Computed values

Task: estimate the r²SCAN result for ZrCo$_{2}$Ge$_{2}$ in I4/mmm, No. 139.
Answer: B$_{0}$ 158 GPa